Calculated properties

Within HSE06 (partly with r²SCAN force constants) + T-matrix and Boltzmann transport, O-site N (N_O) in zinc(II) oxide (ZnO) (uncharged, 1 unpaired spin per defect, 1×10^20 defects per cm³, mean over directions) (remark: the same calculation in r2SCAN missed its lab check; leaves out scattering by the defect's spin or reorientation; the change in the bonds probably reaches beyond the atoms calculated) is found to have a κL at 200 K of 53.0 W/(m K), a κL at 400 K of 27.7 W/(m K) and a κL at 600 K of 18.2 W/(m K).

The reaction Ni(OCH3)* + F* + Si(CH3)3(OCH3)(g) → Ni(OCH3)2* + SiF(CH3)3(g) at a top Ni atom (originally bonded to 5 F) on NiF2 (110) (cell area 1.20 nm²) was studied in RPBE//r²SCAN+rVV10 (remark: not checked against measurements), where its reaction energy of the ligand uptake step equals -0.07 eV.

SiH2I2* → SiH2I* + I* on Cl-precovered, Si-terminated NiSi2(111) (7.8 Cl/nm²) (A = 1.15 nm²) was studied in optB88-vdW//rev-vdW-DF2 (remark: not checked against measurements; the surface itself rearranges; the layer rearranges into a higher form than its reference, and a lower one may exist), where its reaction energy relative to isolated adsorbed species, without coadsorbate interactions equals 1.85 eV.

Within r2SCAN meta-GGA, 4H-SiC (P63mc) with O on 2.78% of the Si sites (1.3×10²¹ cm⁻³) (periodic array of neutral dopants, site beside 4 C (hexagonal), at the undoped r2SCAN lattice, site symmetry m, no spin-orbit coupling) (remark: not checked against measurements; another form is close in energy, and other methods may prefer it) is found to have a ΔE on doping (lowest sublevel of the split CB edge, majority spin) of 0.092 eV, a share of spectral weight held by the lowest level resulting from the splitting of the majority-spin CBM of 64 %, a doping-induced shift of the second-lowest sublevel of the split conduction band edge (majority spin) of 0.316 eV and a share of spectral weight in the second-lowest sublevel of the split CBM, majority spin of 26 %.

Within r²SCAN+rVV10//rev-vdW-DF2, the reaction MoCp(CO)2(NO)* → Mo(CO)2(NO)* + (Cp)* on Mo(110) precovered with 11.4 O per nm² (A = 1.75 nm²) (remark: the same calculation in rev-vdW-DF2 missed its lab check on clean surfaces' barriers; the layer has a lower arrangement that the search missed; the layer rearranges into a higher form than its reference, and a lower one may exist) is found to have an ETS relative to the gas-phase reactant of -0.01 eV.

Within PBEsol ΔSCF on r²SCAN geometries, La-site Ge (Ge_La) in A-lanthanum(III) oxide (charge -3, atom: O with 1 Ge at 2.09 Å and 5 La at 2.60 to 2.90 Å, 2.1 Å from the defect) (remark: such values missed their lab check) is found to have an O 1s core-level shift relative to the same site in the perfect crystal of 0.31 eV and an O 1s core-level binding energy shift relative to the average over O sites in the perfect crystal of 0.05 eV.

Within r2SCAN meta-GGA, an O atom (neighbours Zn at 1.90 Å (which has 3 O), Zn at 1.94 Å (4 O), Zn at 1.98 Å (4 O), Zn at 2.03 Å (4 O); 3.02 Å from the defect) at an O vacancy (charge 0; the missing O was bonded to 1 In and 3 Zn; nearest metals In at 2.1 Å, Zn at 2.2 Å, Zn at 2.5 Å, Zn at 2.7 Å and Zn at 3.1 Å) in amorphous In-Zn-O with In:Zn = 1:5 (remark: not checked against measurements; a learned potential made the glass; it may ionize in a larger cell; with the core hole its sign may differ) is found to have an initial-state O 1s core-level binding energy shift relative to the O average in the defect-free film of 0.39 eV and a defect-induced initial-state shift in the O 1s binding energy of the same atom of 0.58 eV.

Vanadium (V, which isn't a vacancy) on Al's site in wurtzite AlN (P63mc) (charge 0, spin 1, about C3v symmetry, nucleus: Al with 4 N at 1.88 to 1.90 Å, 3.13 Å from the atom with the most spin, mean of 6 alike) was studied in HSE06 hybrid DFT, where its quadrupole coupling constant CQ(²⁷Al) equals 1.75 MHz, its asymmetry parameter η equals 0.41, its ∫(ρ↑ − ρ↓) dV over the atom's Voronoi cell equals 0.005 electrons, its PAW-sphere s spin population of the atom equals 0.002 electrons and its atomic p spin population ρp (PAW sphere) equals 0.002 electrons.

gaseous AlCl2(NH2) (name: amidodichloroaluminium) was studied in G0W0@ωB97X-D3(BJ)//ωB97X-D3(BJ) (remark: not checked against measurements), where its vertical ionization energy from occupied level 2 (counted from the HOMO, degenerate levels as one) equals 12.0 eV, its vertical ionization energy from occupied level 3 (counted from the HOMO, degenerate levels as one) equals 12.2 eV, its vertical ionization energy from occupied level 4 (counted from the HOMO, degenerate levels as one) equals 12.5 eV, its vertical ionization energy from occupied level 5 (counted from the HOMO, degenerate levels as one) equals 12.7 eV, its vertical ionization energy from occupied level 6 (counted from the HOMO, degenerate levels as one) equals 13.5 eV and its vertical ionization energy from occupied level 7 (counted from the HOMO, degenerate levels as one) equals 14.1 eV.

Within LAK on r²SCAN geometries, an O atom (bonded to 3 Ga at 1.85 to 1.90 Å) in amorphous In-Ga-O with In:Ga = 1:2 (defect-free quenched configuration #3) (remark: such values missed their lab check; a learned potential made the glass) is found to have a C_Q (e²qQ/h) of ¹⁷O of 5.45 MHz.

gaseous Co(NH2)(iPr-amd) (name: amido(N,N'-diisopropylacetamidinato)cobalt) was studied in binary-encounter-Bethe (BEB) theory on Hartree-Fock orbitals with an ωB97M-V threshold (remark: not checked against measurements; its ionization threshold is unsure), where its ⟨σ_ion v⟩ for Maxwellian electrons at kT_e = 2 eV equals 7.4e-16 m³/s, its ⟨σ_ion v⟩ for Maxwellian electrons at kT_e = 3 eV equals 5.4e-15 m³/s, its ⟨σ_ion v⟩ for Maxwellian electrons at kT_e = 5 eV equals 3.4e-14 m³/s and its ⟨σ_ion v⟩ for Maxwellian electrons at kT_e = 10 eV equals 1.8e-13 m³/s.

Within LAK on r²SCAN geometries, an O atom (bonded to 1 In and 3 Zn; 3.08 Å from the defect) at an O vacancy with one H 3.9 Å away (charge -1; as H on metal; the missing O was bonded to 1 In and 3 Zn; the metals nearest to the vacant site are In at 1.7 Å, Zn at 1.8 Å, In at 2.4 Å, In at 2.5 Å and Zn at 3.2 Å) in amorphous In-Zn-O with In:Zn = 1:2 (remark: such values missed their lab check; a learned potential made the glass; it may ionize in a larger cell; metals trap two of the electrons, and in HSE06 such forms are almost never as stable as charge +1; includes a lasting rearrangement of the glass) is found to have a C_Q (e²qQ/h) of ¹⁷O of 2.19 MHz.

the step TaBr5* + Si* → TaBr4* + SiBr* on Si-terminated TaSi2(10-12) at a pre-existing Si coverage of 11.8 per nm² (A = 1.53 nm²) was studied in RPBE//rev-vdW-DF2 (remark: the clean surface was searched harder than the layer), where its transition-state energy relative to that on the clean surface, both referenced to the gas phase equals -0.51 eV.

Within binary-encounter-Bethe (BEB) theory on Hartree-Fock orbitals with an ωB97M-V threshold, gaseous MoO2HCl (name: chlorohydridodioxomolybdenum) (remark: not checked against measurements) is found to have a total electron ionization cross section at 15 eV of 0.428 Å² and a total electron ionization cross section at 20 eV of 2.33 Å².

interstitial H near the interface of amorphous Al2O3 on SnO(001) (4.9 Å from interface 2 in a-Al2O3, bonded to 1 O for q = +1 and to 2 Al for q = -1) was studied in r²SCAN+rVV10 (remark: one site in one model; one charge is only metastable; the same calculation in HSE06 missed its lab check), where its defect transition level (+1/0) above EV of SnO equals 1.31 eV.

V_O + Se near the interface of a-SiO2 on a-InGaZnO4 (distance from interface 1 into the amorphous InGaZnO4: 1.3 Å) was studied in HSE06 hybrid DFT (remark: one site in one model; the passivant doesn't stay bonded at the defect), where its integrated spin density in charge state +5 equals 1 μ_B, its distance from the Se atom to its nearest bonded neighbor, O, in the +5 charge state equals 1.689 angstrom, its q_IAO(Se), charge state +5 equals 1.30 e and its Hirshfeld spin population of the most spin-polarized atom, Se, charge state +5 equals 0.55 μ_B.